Computed values

## AlI_ad on the RhAl(110) facet terminated by both Al and Rh and already bearing Cl adatoms at an areal density of 6.9 nm⁻², slab area 1.01 × 10⁻¹⁴ cm² per cell
rev-vdW-DF2 results
remark: an adsorbed state may be short-lived
shortest Al-Rh distance (adsorbate Al, surface Rh): 2.49 Å
shortest aluminum-aluminum bond from adsorbate to surface: 2.92 Å
d(Al–I) in the adsorbate: 2.51 Å